[optB86b-vdW+SOC] ZrNi4Ag (F-43m, #216): density of states within about 0.4 eV of the Fermi level = 0.767 states/eV per atom
[BEEF-vdW] CuSbSe (P213, #198): density of states within about 0.4 eV of the Fermi level = 0.467 states/eV per atom